DFT results

When CaPm₂Al₂O₇ (space group I4/mmm, #139) is calculated with HSE (remark: 4f levels left out), the calculated bandgap energy is 4.73 eV.
We ran HSE on Rb2TlInBr6 (space group Fm-3m) and found that its calculated bandgap energy is 2.21 eV.
We ran HSE on PbTh₂O₄F₂ (space group Pmmn, #59) and found that its calculated bandgap energy is 5.00 eV.
When Na2ThF6 (space group P321) is calculated with r²SCAN0, the calculated bandgap energy is 10.42 eV.
We ran r²SCAN on CeAsTe (space group Pnma, #62) and found that its calculated bandgap energy is 0.00 eV.
When TlLuTe₂ (space group R-3m, #166) is calculated with HSE, the calculated bandgap energy is 1.10 eV.
When Na₂Ag₂SnO₄ (space group C2/m, #12) is calculated with r²SCAN, the calculated bandgap energy is 1.08 eV.
When Rb₂PbMgCl₆ (space group Fm-3m, #225) is calculated with HSE, the calculated bandgap energy is 4.79 eV.
We ran r²SCAN+rVV10 on Zr2Ti3PtSb3 (space group P63/mcm) and found that its calculated bandgap energy is 0.00 eV.
We ran HSE on Sc₂Cl₃ (space group C2/m, #12) and found that its calculated bandgap energy is 1.09 eV.
We ran HSE on Cs2Tl7F9 (space group R3) and found that its calculated bandgap energy is 4.13 eV.
We ran HSE on spinel MnCr₂S₄ (space group Fd-3m, #227) and found that its calculated bandgap energy is 1.95 eV.